When Al2Sn2S5 (space group Pna21) is calculated with r2SCAN meta-GGA (remark: signs depend on the cell's orientation), the ionic Pockels tensor component r33^ion is -10.2 pm/V, the ionic Pockels tensor component r23^ion is -3.09 pm/V, the ionic Pockels tensor component r42^ion is -0.14 pm/V, the ionic Pockels tensor component r51^ion is -0.83 pm/V and the ionic Pockels tensor component r13^ion is 0.44 pm/V. We ran r2SCAN and r2SCAN+rVV10 on Ca4BiSbO (space group I4mm) (remark: signs depend on the cell's orientation) and found that its ionic Pockels tensor component r13^ion is 2.23 pm/V, its ionic Pockels tensor component r33^ion is 1.03 pm/V and its ionic Pockels tensor component r51^ion is 0.25 pm/V. We ran r2SCAN meta-GGA on KCd(NO2)3 (space group R3) (remark: signs depend on the cell's orientation) and found that its ionic Pockels tensor component r33^ion is -1.57 pm/V, its ionic Pockels tensor component r13^ion is 0.73 pm/V, its ionic Pockels tensor component r51^ion is -0.21 pm/V, its ionic Pockels tensor component r41^ion is -1.37 pm/V, its ionic Pockels tensor component r22^ion is -0.77 pm/V and its ionic Pockels tensor component r11^ion is -0.18 pm/V. We ran r2SCAN meta-GGA on CdZn4Se4S (space group Imm2) (remark: signs depend on the cell's orientation) and found that its ionic Pockels tensor component r42^ion is -0.45 pm/V, its ionic Pockels tensor component r51^ion is 0.40 pm/V, its ionic Pockels tensor component r13^ion is 0.33 pm/V, its ionic Pockels tensor component r23^ion is -0.37 pm/V and its ionic Pockels tensor component r33^ion is -0.01 pm/V. We ran r2SCAN and r2SCAN+rVV10 on CdTe (remark: signs depend on the cell's orientation) and found that its ionic Pockels tensor component r41^ion is -0.68 pm/V. When ordered Ga0.25Al0.75N (space group Cm) is calculated with r2SCAN meta-GGA (remark: signs depend on the cell's orientation), the ionic Pockels tensor component r51^ion is 0.93 pm/V, the ionic Pockels tensor component r11^ion is 0.64 pm/V, the ionic Pockels tensor component r13^ion is 0.81 pm/V, the ionic Pockels tensor component r21^ion is -0.65 pm/V, the ionic Pockels tensor component r33^ion is -0.47 pm/V and the ionic Pockels tensor component r62^ion is -0.43 pm/V. We ran r2SCAN meta-GGA on Sr3LaNb3O12 (space group R3) (remark: signs depend on the cell's orientation) and found that its ionic Pockels tensor component r11^ion is -4.70 pm/V, its ionic Pockels tensor component r33^ion is 2.86 pm/V, its ionic Pockels tensor component r51^ion is 2.98 pm/V, its ionic Pockels tensor component r22^ion is 1.47 pm/V, its ionic Pockels tensor component r13^ion is 1.08 pm/V and its ionic Pockels tensor component r41^ion is -1.14 pm/V. We ran r2SCAN meta-GGA on AgBiCr4O14 (space group I4) (remark: signs depend on the cell's orientation) and found that its ionic Pockels tensor component r51^ion is 2.82 pm/V, its ionic Pockels tensor component r41^ion is -1.91 pm/V, its ionic Pockels tensor component r33^ion is -3.17 pm/V and its ionic Pockels tensor component r13^ion is -1.19 pm/V. We ran r2SCAN and r2SCAN+rVV10 on BaAg2SnSeS3 (space group P1) (remark: signs depend on the cell's orientation) and found that its ionic Pockels tensor component r43^ion is 3.36 pm/V, its ionic Pockels tensor component r53^ion is 2.95 pm/V, its ionic Pockels tensor component r22^ion is -1.72 pm/V, its ionic Pockels tensor component r11^ion is -1.73 pm/V, its ionic Pockels tensor component r32^ion is 1.20 pm/V and its ionic Pockels tensor component r21^ion is 1.30 pm/V. We ran r2SCAN meta-GGA on YBO2Se (space group Cmc21) (remark: signs depend on the cell's orientation) and found that its ionic Pockels tensor component r51^ion is -0.47 pm/V, its ionic Pockels tensor component r13^ion is -0.40 pm/V, its ionic Pockels tensor component r42^ion is -0.17 pm/V, its ionic Pockels tensor component r33^ion is 0.04 pm/V and its ionic Pockels tensor component r23^ion is 0.25 pm/V. We ran r2SCAN meta-GGA on BiTeO4 (space group C2) (remark: signs depend on the cell's orientation) and found that its ionic Pockels tensor component r61^ion is -8.70 pm/V, its ionic Pockels tensor component r22^ion is -5.24 pm/V, its ionic Pockels tensor component r32^ion is -3.27 pm/V, its ionic Pockels tensor component r12^ion is -2.52 pm/V, its ionic Pockels tensor component r41^ion is 2.49 pm/V and its ionic Pockels tensor component r43^ion is -1.64 pm/V. When stannite Cu2ZnGeS4 is calculated with r2SCAN meta-GGA (remark: signs depend on the cell's orientation), the ionic Pockels tensor component r41^ion is 0.73 pm/V and the ionic Pockels tensor component r63^ion is 0.03 pm/V. We ran r2SCAN meta-GGA on ullmannite-type IrSbSe (space group P213) (remark: signs depend on the cell's orientation) and found that its ionic Pockels tensor component r41^ion is 0.06 pm/V. We ran r2SCAN and r2SCAN+rVV10 on LiC3O3N3H3Cl (space group R3m) (remark: signs depend on the cell's orientation) and found that its ionic Pockels tensor component r33^ion is 0.63 pm/V, its ionic Pockels tensor component r51^ion is -0.19 pm/V, its ionic Pockels tensor component r22^ion is 0.99 pm/V and its ionic Pockels tensor component r13^ion is 0.28 pm/V. When BaYMgNbO6 (space group P1) is calculated with r2SCAN meta-GGA (remark: signs depend on the cell's orientation), the ionic Pockels tensor component r33^ion is -3.45 pm/V, the ionic Pockels tensor component r21^ion is 1.80 pm/V, the ionic Pockels tensor component r62^ion is 1.60 pm/V, the ionic Pockels tensor component r22^ion is 1.55 pm/V, the ionic Pockels tensor component r43^ion is -1.30 pm/V and the ionic Pockels tensor component r51^ion is 1.21 pm/V. When Mg3Ga2S6 (space group R3) is calculated with r2SCAN meta-GGA (remark: signs depend on the cell's orientation), the ionic Pockels tensor component r11^ion is -0.39 pm/V, the ionic Pockels tensor component r13^ion is 0.13 pm/V, the ionic Pockels tensor component r51^ion is -0.03 pm/V, the ionic Pockels tensor component r33^ion is 0.24 pm/V, the ionic Pockels tensor component r41^ion is 0.13 pm/V and the ionic Pockels tensor component r22^ion is -0.09 pm/V. We ran r2SCAN meta-GGA on Sm3CuSnS7 (space group P63) (remark: signs depend on the cell's orientation) and found that its ionic Pockels tensor component r33^ion is 1.33 pm/V, its ionic Pockels tensor component r13^ion is -0.90 pm/V, its ionic Pockels tensor component r51^ion is -0.83 pm/V and its ionic Pockels tensor component r41^ion is -0.08 pm/V. When AlAs3O9 (space group Cc) is calculated with r2SCAN meta-GGA (remark: signs depend on the cell's orientation), the ionic Pockels tensor component r11^ion is 0.49 pm/V, the ionic Pockels tensor component r42^ion is 0.27 pm/V, the ionic Pockels tensor component r23^ion is 0.25 pm/V, the ionic Pockels tensor component r13^ion is -0.27 pm/V, the ionic Pockels tensor component r33^ion is -0.09 pm/V and the ionic Pockels tensor component r31^ion is -0.07 pm/V. When Ba2ZrTiN4 (space group P4mm) is calculated with r2SCAN meta-GGA (remark: signs depend on the cell's orientation), the ionic Pockels tensor component r51^ion is 1.13 pm/V, the ionic Pockels tensor component r13^ion is 0.88 pm/V and the ionic Pockels tensor component r33^ion is -0.02 pm/V. We ran r2SCAN meta-GGA on HfOSe (space group P213) (remark: signs depend on the cell's orientation) and found that its ionic Pockels tensor component r41^ion is -0.88 pm/V. When TeO3 (space group P6322) is calculated with r2SCAN meta-GGA (remark: signs depend on the cell's orientation), the ionic Pockels tensor component r41^ion is 0.41 pm/V. When Y11Nb3O24 (space group P1) is calculated with r2SCAN meta-GGA (remark: signs depend on the cell's orientation), the ionic Pockels tensor component r33^ion is 2.99 pm/V, the ionic Pockels tensor component r43^ion is 2.34 pm/V, the ionic Pockels tensor component r32^ion is 2.00 pm/V, the ionic Pockels tensor component r41^ion is -1.65 pm/V, the ionic Pockels tensor component r11^ion is -1.28 pm/V and the ionic Pockels tensor component r22^ion is 1.38 pm/V. When Mg3Ga2Se6 (space group R3) is calculated with r2SCAN and r2SCAN+rVV10 (remark: signs depend on the cell's orientation), the ionic Pockels tensor component r11^ion is -0.28 pm/V, the ionic Pockels tensor component r33^ion is 0.05 pm/V, the ionic Pockels tensor component r51^ion is 0.00 pm/V, the ionic Pockels tensor component r13^ion is -0.12 pm/V, the ionic Pockels tensor component r41^ion is 0.15 pm/V and the ionic Pockels tensor component r22^ion is -0.12 pm/V. We ran r2SCAN meta-GGA on CdAl4As4Se (space group R3m) (remark: signs depend on the cell's orientation) and found that its ionic Pockels tensor component r33^ion is 0.57 pm/V, its ionic Pockels tensor component r22^ion is -0.34 pm/V, its ionic Pockels tensor component r51^ion is -0.11 pm/V and its ionic Pockels tensor component r13^ion is -0.29 pm/V. When ZnIn4P4S (space group R3m) is calculated with r2SCAN and r2SCAN+rVV10 (remark: signs depend on the cell's orientation), the ionic Pockels tensor component r33^ion is 0.81 pm/V, the ionic Pockels tensor component r22^ion is -0.27 pm/V, the ionic Pockels tensor component r51^ion is -0.07 pm/V and the ionic Pockels tensor component r13^ion is -0.22 pm/V. We ran r2SCAN meta-GGA on Zn2SnSiAs4 (space group I-4) (remark: signs depend on the cell's orientation) and found that its ionic Pockels tensor component r41^ion is -0.59 pm/V, its ionic Pockels tensor component r63^ion is -0.62 pm/V, its ionic Pockels tensor component r51^ion is -0.04 pm/V and its ionic Pockels tensor component r13^ion is -0.13 pm/V. We ran r2SCAN and r2SCAN+rVV10 on SbSeS5 (space group P1) (remark: signs depend on the cell's orientation) and found that its ionic Pockels tensor component r22^ion is -3.49 pm/V, its ionic Pockels tensor component r33^ion is -4.42 pm/V, its ionic Pockels tensor component r31^ion is 2.97 pm/V, its ionic Pockels tensor component r43^ion is -3.49 pm/V, its ionic Pockels tensor component r23^ion is -2.14 pm/V and its ionic Pockels tensor component r42^ion is -1.80 pm/V. When Na4SnS4 (space group P-421c) is calculated with r2SCAN meta-GGA (remark: signs depend on the cell's orientation), the ionic Pockels tensor component r41^ion is 0.08 pm/V and the ionic Pockels tensor component r63^ion is 0.28 pm/V. We ran r2SCAN meta-GGA on Zn4B6O12S (space group I-43m) (remark: signs depend on the cell's orientation) and found that its ionic Pockels tensor component r41^ion is 0.74 pm/V. When cristobalite-type PON (space group I212121) is calculated with r2SCAN meta-GGA (remark: signs depend on the cell's orientation), the ionic Pockels tensor component r52^ion is 0.53 pm/V, the ionic Pockels tensor component r63^ion is 0.39 pm/V and the ionic Pockels tensor component r41^ion is 0.24 pm/V. When La(HCO2)3 (space group R3m) is calculated with r2SCAN meta-GGA (remark: signs depend on the cell's orientation), the ionic Pockels tensor component r22^ion is -2.04 pm/V, the ionic Pockels tensor component r51^ion is -1.92 pm/V, the ionic Pockels tensor component r33^ion is 1.02 pm/V and the ionic Pockels tensor component r13^ion is -0.62 pm/V. When wurtzite LaN (space group P63mc) is calculated with r2SCAN meta-GGA (remark: signs depend on the cell's orientation), the ionic Pockels tensor component r33^ion is -5.76 pm/V, the ionic Pockels tensor component r13^ion is 5.73 pm/V and the ionic Pockels tensor component r51^ion is 1.43 pm/V.